We ran HSE06 ΔSCF on r2SCAN+rVV10 geometries on a surface Ti atom (bonded to 5 O, and to O of the adsorbate; 2.5 Å below the adsorbate-free surface's top heavy atom) beside intact adsorbed EtOH on chlorinated rutile TiO2(110), with 2.6 terminal Cl and 2.6 bridging Cl per nm² (coverage 0.87 per nm²) (remark: its lab check passed, but had no case like this; its calibration, in a metal, may not carry over; less sure, as electrons probably drifted into a level that the hole pulls down; less sure for a transition metal in a compound) and found that its binding energy E_b of the titanium 2p3/2 level with respect to the vacuum level of the surface without adsorbates (calibrated to one measured line) is 464.85 eV.

We ran r2SCAN ΔSCF on r2SCAN+rVV10 geometries on a surface Ti atom (bonded to 5 N, and to Zn of the adsorbate; 0.1 Å below the adsorbate-free surface's top heavy atom) beside the adsorbed product of the step ZnEt* → Zn* + Et* (earlier: ZnEt2 dissociates at its bond to Et) on bare TiN (100) substrate (adsorbate coverage of 0.86 per nm²) (remark: its lab check passed, but had no case like this; its calibration, in a metal, may not carry over; the product may have lower forms) and found that its E_B(Ti 2p3/2) (E_F = 0, calibrated to one experimental line) is 454.78 eV.

We ran PBEsol ΔSCF on r2SCAN+rVV10 geometries on a Ti atom (in ClTi; bonded to Cl, and to 4 W of the surface) of the adsorbed product of the step TiCl2* → TiCl* + Cl* (earlier: TiCl4 dissociates at its bond to Cl, then the fragment gives Cl to the face) on bare W(110) (coverage 0.88 per nm²) (remark: its lab check passed, but had no case like this; its calibration, in a metal, may not carry over; the product may have lower forms; less sure for a transition metal in a compound) and found that its E_B(Ti 2p3/2) (E_F = 0, calibrated to one experimental line) is 453.87 eV.

We ran PBEsol ΔSCF on r2SCAN+rVV10 geometries on a surface Ti atom (bonded to 7 Si, and to O of the adsorbate; 0.1 Å above the adsorbate-free surface's top heavy atom) beside intact adsorbed SiMe3(OMe) on TiSi2(001) (Strukturbericht C54, clean surface) (adsorbate coverage of 0.64 per nm²) (remark: its lab check passed, but had no case like this; the thin slab distorts; the surface is metastable, as it has a lower form; its calibration, in a metal, may not carry over; at best metastable, as a reacted form is lower; a bond of the surface opens) and found that its E_B(Ti 2p3/2) (E_F = 0, calibrated to one experimental line) is 454.05 eV.

When a Ti atom (in I3Ti; bonded to 3 I, and to 2 O of the surface) of reacted TiI4 (split into I3Ti (on Hf and O) and I (on Hf)) on HfO2(-111) (monoclinic, clean surface) (adsorbate coverage of 0.76 per nm²) is calculated with r2SCAN ΔSCF on r2SCAN+rVV10 geometries (remark: its lab check passed, but had no case like this; its calibration, in a metal, may not carry over; other products may be lower; less sure, as electrons probably drifted into a level that the hole pulls down; less sure for a transition metal in a compound), the binding energy E_b of the titanium 2p3/2 level with respect to the vacuum level of the surface without adsorbates (calibrated to one measured line) is 462.31 eV.